diamond cubic Si (Fd-3m), Bi on Si's site next to interstitial Si, net spin 1 μB at charge 0 and 0 μB at charge -1 / DD-r²SCAN (remark: it has rearranged away from the named sites; such values missed their lab check) / emission width at 0 K (electron capture at charge 0): 0.06 eV / emission width at 0 K (hole capture at charge -1): 0.06 eV
4H-carborundum, gallium on the silicon site paired with a missing silicon atom, at two h-type Si lattice sites, spin moment 1 μB in the 0 charge state and 2 μB in the -1 charge state, the -1 state being metastable rather than the lowest-energy form / HSE06 hybrid DFT (remark: the same atoms are lower as another defect; may be a broken-symmetry spin state; the spin is unsure; the pair isn't bound at some charges; such values missed their lab check) / emission width at 0 K (electron capture at charge 0): 0.36 eV / emission width at 0 K (hole capture at charge -1): 0.31 eV